{"formula": "digallium trisulfide", "sg": "Cm, no. 8", "experiment": "Ga2S3 (γ, F-43m): electronic permittivity = 5.8 (298 K, infrared reflectivity)", "xc": "r²SCAN+rVV10 and r²SCAN", "strongest Raman line [cm-1]": 252, "strongest Raman line percent of area": 22, "strongest Raman line efficiency [×10⁻⁹ per cm per sr]": 540, "total Raman efficiency [×10⁻⁹ per cm per sr]": 2400, "mean electronic permittivity": 4.93}
{"formula": "Sr3YRhO6", "sg": "R-3c, no. 167", "xc": "r2SCAN", "strongest Raman line [cm-1]": 516, "strongest Raman line percent of area": 22, "strongest Raman line efficiency [×10⁻⁹ per cm per sr]": 92, "total Raman efficiency [×10⁻⁹ per cm per sr]": 410, "mean electronic permittivity": 4.43}
{"formula": "InGaN2", "sg": "Pmc2_1, no. 26", "xc": "r2SCAN", "strongest Raman line [cm-1]": 600, "strongest Raman line percent of area": 15, "strongest Raman line efficiency [×10⁻⁹ per cm per sr]": 180, "total Raman efficiency [×10⁻⁹ per cm per sr]": 1200, "mean electronic permittivity": 6.72}
{"formula": "C5H10ErNO8", "sg": "P2_1, no. 4", "xc": "r²SCAN+rVV10 and r²SCAN", "strongest Raman line [cm-1]": 3057, "strongest Raman line percent of area": 6, "strongest Raman line efficiency [×10⁻⁹ per cm per sr]": 30, "total Raman efficiency [×10⁻⁹ per cm per sr]": 500, "mean electronic permittivity": 2.62}
{"formula": "Ca3Si2O6(OH)2·2H2O", "sg": "Cc", "xc": "r2SCAN", "strongest Raman line [cm-1]": 3309, "strongest Raman line percent of area": 11, "strongest Raman line efficiency [×10⁻⁹ per cm per sr]": 21, "total Raman efficiency [×10⁻⁹ per cm per sr]": 200, "mean electronic permittivity": 2.70}
{"formula": "CaYAsSe", "sg": "R3m, no. 160", "xc": "r²SCAN+rVV10 and r²SCAN", "strongest Raman line [cm-1]": 237, "strongest Raman line percent of area": 64, "strongest Raman line efficiency [×10⁻⁹ per cm per sr]": 2600, "total Raman efficiency [×10⁻⁹ per cm per sr]": 4000, "mean electronic permittivity": 8.28}
{"formula": "hexagonal titanium diboride", "xc": "r2SCAN", "strongest Raman line [cm-1]": 890}
{"formula": "Ag2Al2Te3S", "sg": "C2, no. 5", "xc": "r²SCAN+rVV10 and r²SCAN", "strongest Raman line [cm-1]": 214, "strongest Raman line percent of area": 36, "strongest Raman line efficiency [×10⁻⁹ per cm per sr]": 1300, "total Raman efficiency [×10⁻⁹ per cm per sr]": 3500, "mean electronic permittivity": 7.10}
{"formula": "BaZn2(BO3)2", "sg": "P2_12_12_1, no. 19", "xc": "r2SCAN", "strongest Raman line [cm-1]": 357, "strongest Raman line percent of area": 8, "strongest Raman line efficiency [×10⁻⁹ per cm per sr]": 11, "total Raman efficiency [×10⁻⁹ per cm per sr]": 130, "mean electronic permittivity": 3.06}
{"formula": "Tl2TiO3", "sg": "Pnma", "xc": "r2SCAN", "strongest Raman line [cm-1]": 783, "strongest Raman line percent of area": 20, "strongest Raman line efficiency [×10⁻⁹ per cm per sr]": 440, "total Raman efficiency [×10⁻⁹ per cm per sr]": 2200, "mean electronic permittivity": 5.13}
{"formula": "scheelite-type lutetium vanadate", "xc": "r2SCAN", "strongest Raman line [cm-1]": 843, "strongest Raman line percent of area": 44, "strongest Raman line efficiency [×10⁻⁹ per cm per sr]": 950, "total Raman efficiency [×10⁻⁹ per cm per sr]": 2100, "mean electronic permittivity": 4.84}
{"formula": "Ga8As7P", "sg": "F-43m", "experiment": "GaP0.125As0.875 (alloy, F-43m): electronic permittivity = 10.46 (single crystal, 300 K, infrared optical measurement)", "xc": "r2SCAN", "strongest Raman line [cm-1]": 267, "strongest Raman line percent of area": 72, "strongest Raman line efficiency [×10⁻⁹ per cm per sr]": 3000, "total Raman efficiency [×10⁻⁹ per cm per sr]": 4200, "mean electronic permittivity": 11.26}
{"formula": "La5InSe8", "sg": "I-4, no. 82", "xc": "r²SCAN+rVV10 and r²SCAN", "strongest Raman line [cm-1]": 120, "strongest Raman line percent of area": 19, "strongest Raman line efficiency [×10⁻⁹ per cm per sr]": 1900, "total Raman efficiency [×10⁻⁹ per cm per sr]": 9800, "mean electronic permittivity": 9.42}
{"formula": "Al5P3S3", "sg": "Pmm2", "xc": "r2SCAN", "strongest Raman line [cm-1]": 162, "strongest Raman line percent of area": 45, "strongest Raman line efficiency [×10⁻⁹ per cm per sr]": 460, "total Raman efficiency [×10⁻⁹ per cm per sr]": 1000, "mean electronic permittivity": 5.76}
{"formula": "Na4Ga3Ge3O12Cl", "sg": "P-43n, no. 218", "xc": "r2SCAN", "strongest Raman line [cm-1]": 477, "strongest Raman line percent of area": 58, "strongest Raman line efficiency [×10⁻⁹ per cm per sr]": 80, "total Raman efficiency [×10⁻⁹ per cm per sr]": 140, "mean electronic permittivity": 2.50}
{"formula": "MgMo2O7", "sg": "P21/c", "xc": "r2SCAN", "strongest Raman line [cm-1]": 996, "strongest Raman line percent of area": 17, "strongest Raman line efficiency [×10⁻⁹ per cm per sr]": 130, "total Raman efficiency [×10⁻⁹ per cm per sr]": 730, "mean electronic permittivity": 3.01}